Calculated properties

| Compound | Symmetry | Case | Functional | Remark | Result |
|---|---|---|---|---|---|
| Zn4P6N12O | I-43m | - | DFT-HSE06 | - | computed Eg (direct) 4.670 eV |
| hexagonal yttrium iodide (YI3) | P63/m | - | DFT-HSE06 | doubtful: it relaxed to a cell whose proportions differ from the given one's by over 8% | computed Eg (direct) 3.267 eV |
| LaSc3S6 | Imm2 | - | HSEsol | - | computed Eg (direct) 1.869 eV |
| monoclinic Pd4Te3SeCl8 | Cm | - | EV93 | - | computed Eg (direct) 1.236 eV |
| triclinic C8H20Cu2I2N4S4 | P-1 | (010) in-plane biaxial strain of +0.75% | HSE06+D3 | - | computed Eg (direct) 3.317 eV |
| Ca2ZrTiN4 | P4mm | - | DFT-HSE06 | - | computed Eg (direct) 2.178 eV; hole effective mass (harmonic mean over directions) 0.569 mₑ |
| rhombohedral CClN | R3m | - | HISS+SOC | - | computed Eg (direct) 8.402 eV; hole effective mass (harmonic mean over directions) 1.943 mₑ |
| monoclinic Ca2SrAl2As4 | C2/m | +6.75% [001]/[010] shear strain | WC | doubtful: the gap is so narrow that the bands may be crossed or inverted | computed Eg (direct) 0.155 eV |